{"formula": "Ca2Ni2Ge", "sg": "C2/c", "xc": "SevenNet-l3i5 (machine-learned potential)", "bulk modulus B [GPa]": 65}
{"formula": "KGaSe2", "sg": "C2/c", "xc": "AM05", "formation energy [eV atom⁻¹]": -0.93}
{"formula": "trigonal mercury(II) oxide", "sg": "P3_221", "case": "Ti atom occupying a Hg lattice site, substitution level 1/12", "xc": "r2SCAN+rVV10", "a [Å]": 3.612, "length of lattice vector c [Å]": 8.671, "average bond length at the dopant site (2 nearest neighbors) [Å]": 1.776, "relative change in mean atomic volume [%]": 2.664}
{"formula": "cubic Mg2Rh6C", "sg": "Fm-3m", "xc": "DFT (r2SCAN)", "average volume per atom [A^3/atom]": 13.5}
{"formula": "CuC4N2H4Cl2", "case": "neutral missing Cl atom in a sheet, 26-atom supercell", "xc": "DFT (PBEsol)", "cell spin magnetic moment [Bohr magnetons]": 1, "largest on-site spin moment [Bohr magnetons]": 0.315}
{"formula": "trigonal VSn4S3Se7", "sg": "P3m1", "xc": "PBEsol+DMFT", "maximum long-time d-shell magnetic moment in the paramagnetic phase [Bohr magnetons]": 1.500, "largest instantaneous d-electron local moment [Bohr magnetons]": 2.164}
{"formula": "Sc6FeRu8Sn3", "sg": "P-31m", "case": "far pair", "xc": "r2SCAN+rVV10", "N(E) within ~0.4 eV of E_F [states/eV per atom]": 0.563, "spin polarisation in the vicinity of the Fermi level [%]": -4.02, "cell spin magnetic moment [Bohr magnetons]": 5.095, "largest on-site spin moment [Bohr magnetons]": 2.812}
{"formula": "orthorhombic MoIr2", "sg": "Pnma", "case": "Pt atom occupying an Ir lattice site (site 2 of 2), substitution level 1/16", "xc": "vdW-DF2", "N(E) within ~0.4 eV of E_F [states/eV per atom]": 0.605}